At the r2SCAN with half a core hole level, an O atom (neighbours Zn at 1.89 Å (which has 4 O), Zn at 1.99 Å (4 O), In at 2.08 Å (5 O)) in amorphous InGaZnO4 of low density (5.24 g/cm³) (defect-free, quenched sample 6, 1 eV broadening, energy scale calibrated to ZnO's measured peak) (remark: not checked against measurements; a learned potential made the glass) shows an O K-edge XANES peak height (absolute cross section, peak 1 of 3) of 0.98 Mb, an O K-edge absorption cross section at the 2nd of 3 peaks of 1.01 Mb and a σ_abs at the 3rd of 3 O K-edge peaks of 0.69 Mb.
At the r2SCAN with a full core hole level, an O atom (of a hydroxyl; neighbours Ga at 1.93 Å (which has 4 O), Zn at 2.05 Å (4 O), In at 2.24 Å (6 O); H at 0.980 Å; 0.98 Å from the defect) at interstitial H (charge +1; as a hydroxyl; nearest metals Ga at 2.4 Å, Zn at 2.6 Å, In at 2.7 Å, Ga at 2.8 Å and In at 2.9 Å) in a-InGaZnO (In:Ga:Zn = 2:2:1) (smeared by 1 eV, energy axis anchored to the peak position measured for ZnO) (remark: not checked against measurements; a learned potential made the glass) shows a cross-section at the top of the only O K-edge NEXAFS peak of 1.77 Mb.
According to r2SCAN with half a core hole, an O atom (neighbours Ga at 1.91 Å (which has 5 O), Ga at 1.93 Å (5 O), Ga at 1.94 Å (5 O)) in In-Ga-O in the amorphous phase (In:Ga at. ratio 1:5) (quenched sample no. 8, free of defects, convolved with a 1 eV broadening function, energies calibrated on the observed peak of ZnO) (remark: not checked against measurements; a learned potential made the glass) has an O K-edge XANES peak height (absolute cross section, peak 1 of 5) of 0.94 Mb, an O K-edge absorption cross section at the 2nd of 5 peaks of 0.80 Mb, a σ_abs at the 3rd of 5 O K-edge peaks of 1.20 Mb, an O K-edge absorption cross section at the 4th of 5 peaks of 0.56 Mb and an O K-edge absorption cross section at the 5th of 5 peaks of 0.56 Mb.
According to r2SCAN with a full core hole, an O atom (neighbours In at 2.11 Å (which has 5 O), In at 2.18 Å (5 O), In at 2.27 Å (6 O), In at 2.27 Å (6 O); 2.71 Å from the defect) at an O vacancy (charge 0; the missing O was bonded to 4 In; nearest metals In at 2.0 Å, In at 2.1 Å, In at 2.3 Å, In at 2.8 Å and In at 3.4 Å) in amorphous In2O3 (1 eV broadening, energy scale calibrated to ZnO's measured peak) (remark: not checked against measurements; a learned potential made the glass; the structure isn't a minimum in HSE06; it may ionize in a larger cell) has an O K-edge XANES peak height (absolute cross section, peak 1 of 3) of 1.25 Mb, an O K-edge absorption cross section at the 2nd of 3 peaks of 0.58 Mb and a σ_abs at the 3rd of 3 O K-edge peaks of 0.71 Mb.